Simulation summary

| crystal | symmetry | functional | result |
|---|---|---|---|
| CaLaIr | Pnma | DFT-r2SCAN | mean Bader basin volume (Ca) 15.8 Å³; mean Bader basin volume (La) 24.7 Å³; mean Bader basin volume (Ir) 39.9 Å³ |
| monoclinic K₂MgThTe₄ | No. 10 | r2SCAN+rVV10 | mean Bader basin volume (K) 22.4 Å³; mean Bader basin volume (Mg) 7.3 Å³; mean Bader basin volume (Th) 23.9 Å³; mean Bader basin volume (Te) 51.3 Å³ |
| MgGe2VO6 | P21/c | r2SCAN+U | mean Bader basin volume (Mg) 4.8 Å³; mean Bader basin volume (Ge) 7.9 Å³; mean Bader basin volume (V) 9.9 Å³; mean Bader basin volume (O) 14.2 Å³ |
| VGa3 | I4/mmm | DFT-r2SCAN | mean Bader basin volume (V) 11.6 Å³; mean Bader basin volume (Ga) 15.3 Å³ |
| monoclinic C₇H₆N₂S₃ | No. 14 | r2SCAN+rVV10 | mean Bader basin volume (C) 9.8 Å³; mean Bader basin volume (H) 4.1 Å³; mean Bader basin volume (N) 16.0 Å³; mean Bader basin volume (S) 26.6 Å³ |
| Bi2CuF11 | P-1 | r2SCAN+U | mean Bader basin volume (Bi) 13.0 Å³; mean Bader basin volume (Cu) 8.8 Å³; mean Bader basin volume (F) 14.9 Å³ |
| ScMg2Rh | P4mm | DFT-r2SCAN | mean Bader basin volume (Sc) 12.7 Å³; mean Bader basin volume (Mg) 16.2 Å³; mean Bader basin volume (Rh) 32.8 Å³ |
| orthorhombic RhPt₆Ge | No. 69 | DFT-r2SCAN | mean Bader basin volume (Rh) 13.6 Å³; mean Bader basin volume (Pt) 15.9 Å³; mean Bader basin volume (Ge) 11.9 Å³ |